compound, symmetry, functional, r2SCAN gap without the coupling [eV]
Cs2Cr4O13, "P21/c, No. 14", DFT (r2SCAN), 2.05
Ca3As2P, P-62m, DFT (r2SCAN), 0.15